First-principles data

1. gas-phase protolysis Mo((CH3)3CN)2Cl2 + HCOOH → Mo((CH3)3CN)2(HCOO)Cl + HCl: ωB97X-D3(BJ) Mo-O distance (new bond in the first product) 2.16 Å, Mo-O Mayer bond order (new bond in the first product) 0.89, Hirshfeld charge on the Mo in the first product 0.75 e, H-Cl distance (new bond in the second product) 1.28 Å, H-Cl Mayer bond order (new bond in the second product) 0.99
2. gaseous MoO2(NH2)(iPr-amd)⁻, doublet, anion of: amido(N,N'-diisopropylacetamidinato)dioxomolybdenum: ωB97X-D3(BJ) Mo-O distance (center to ligand) 1.725 Å, shortest Mo-N distance (center to ligand) 2.012 Å, longest Mo-N distance (center to ligand) 2.324 Å, smallest N-Mo-N angle 57 degrees, largest N-Mo-N angle 94 degrees, smallest N-Mo-O angle 90 degrees